Simulation summary

Task: estimate the rev-vdW-DF2 result for an ordered monolayer of the thiol C6H6S (R-SH → RS* + ½ H2, R = phenyl) on clean Al(111) (4.15 molecules per nm², 2 per cell) (remark: not checked against measurements).
Answer: Φ_bare 4.23 eV